Simulation summary

Crystal & Space group & lab value & Theory & Remark & Formation energy [eV atom⁻¹] \\
\hline
O$_{2}$V & No. 225 & V2O4 (P21/c): formation enthalpy = -342 kcal/mol, or -2.47 eV/atom (298 K) & rSCAN & doubtful: it includes the strain energy of another functional's geometry & -2.27 \\
MnAuF6 & R-3 & - & DFT-r2SCAN & - & -1.97 \\
CGe$_{3}$Si$_{6}$ & No. 8 & - & PET-MAD-S 1.6 (machine-learned potential) & - & 0.20 \\
Cl$_{3}$In$_{2}$Na & No. 71 & - & BLYP & doubtful: it relaxed to a cell whose proportions differ from the given one's by over 8% & -1.31 \\
InSbSe$_{2}$ & No. 123 & - & PBEsol+D3(BJ) & doubtful & -0.25 \\
Ga$_{2}$O$_{4}$Zn & No. 74 & - & r²SCAN+D4 & - & -2.01 \\
MgLa2TlN & P4/mmm & - & SevenNet-l3i5 (machine-learned potential) & - & -0.71 \\
C$_{4}$Si$_{2}$TaW & No. 156 & - & DFT-r2SCAN & - & 0.03 \\
Ga$_{2}$LaSrZn$_{2}$ & No. 164 & - & DFT-PBEsol & - & -0.47 \\
CuGaAl & P4/nmm & - & mBEEF & - & -0.19 \\
ordered Mg$_{0.375}$Hg$_{0.125}$Zn$_{0.5}$S & No. 156 & - & DFT-r2SCAN & - & -1.13 \\
Al$_{2}$PbS$_{4}$ & No. 97 & - & PET-OMat-S (machine-learned potential) & - & -0.94 \\
Ag$_{7}$Cu & No. 69 & - & DFT-r2SCAN & - & 0.05 \\
Ag$_{2}$Cl$_{6}$GaNa & No. 146 & - & r²SCAN+SOC & - & -1.18 \\
AuMgMn$_{3}$Sn & No. 160 & - & DFT-PBEsol & not the ground state; doubtful & 0.20 \\
AlSeTi & No. 129 & - & optPBE-vdW & - & -0.67 \\
ordered Sc$_{0.5}$In$_{0.25}$Al$_{0.25}$N & No. 10 & - & DFT (LDA) & - & -1.50 \\
B$_{6}$MoTa$_{3}$W$_{2}$ & No. 5 & - & PET-OMat-S (machine-learned potential) & - & -0.63 \\
Hf$_{3}$IrZr$_{2}$ & No. 166 & - & DFT-HSE06 & - & -0.37 \\
CoGaGe & F-43m & - & DFT (LDA) & - & -0.26 \\
Cs2KRhF6 & Fm-3m & - & r²SCAN-L & - & -2.57 \\
VS2 & P63mc & - & DFT (LDA) & doubtful: it includes the strain energy of another functional's geometry & -1.01 \\
AsIn$_{4}$N$_{2}$P & No. 156 & - & DFT-PBEsol & - & 0.09 \\
Hf2SSe2Te & P3m1 & - & DFT-HSE06 & doubtful: it includes the strain energy of another functional's geometry & -1.44 \\
Fe$_{3}$PbSb$_{2}$ & No. 187 & - & BEEF-vdW & - & 0.21 \\
ordered Cd$_{0.75}$Mg$_{0.25}$Se & No. 121 & - & DFT-HSE06 & - & -0.93 \\
ZrAgCu & P-6m2 & - & DFT-HSE06 & doubtful: it includes the strain energy of another functional's geometry & -0.03 \\
Ge$_{2}$Te$_{5}$ & No. 12 & - & WC & doubtful: it includes the strain energy of another functional's geometry & 0.03 \\
Cu$_{2}$Pd$_{3}$V & No. 123 & - & PET-MAD-S 1.6 (machine-learned potential) & - & -0.19 \\
Cs$_{2}$O$_{8}$S$_{2}$Sr & No. 166 & - & DFT-PBEsol & - & -2.12 \\
AcAgHP & No. 129 & - & r²SCAN+SOC & doubtful: it includes the strain energy of another functional's geometry & -0.84 \\
Bi$_{2}$Ti$_{3}$ & No. 166 & - & DFT-PBEsol & - & -0.24 \\